Crystal & Symmetry & System & Theory & Result \\
\hline
NiCo3O4 & #31 & - & r2SCAN+U & average volume per atom 11.8 Å^3/atom \\
BaIr2As2 & #139 & - & DFT-PBE & ΔE_f -0.64 eV per atom \\
ZrCu & #129 & - & DFT-r2SCAN & average volume per atom 17.3 Å^3/atom \\
WBO4 & #141 & - & DFT-r2SCAN & density ρ 8.09 g/cm^3; E_compound − E_competing phases 104 meV atom⁻¹; E_coh per atom 6.52 eV per atom \\
Ag2VO4 & C2/m & - & DFT-HSE06 & calculated E_g 1.01 eV \\
SrMn2O4 & Ama2 & - & r2SCAN+U & magnetization M 0.00 Bohr magnetons per atom \\
LiCr3O8 & #12 & - & r2SCAN+U & density ρ 3.44 g/cm^3; E_compound − E_competing phases -14 meV atom⁻¹ \\
K3Cu3P2 & #166 & - & r2SCAN+rVV10 & ΔE_f -0.40 eV per atom \\
WB3P5 & #186 & no spin & DFT-r2SCAN & calculated E_g 0.73 eV \\
CsTcCl6 & #148 & - & r2SCAN+rVV10 & average volume per atom 26.6 Å^3/atom \\
Tl2AuNbO4 & #123 & - & r2SCAN+rVV10 & ΔE_f -1.62 eV per atom \\
Tl3TaS4 & I-43m & - & DFT-HSE06 & magnetization M 0.00 Bohr magnetons per atom \\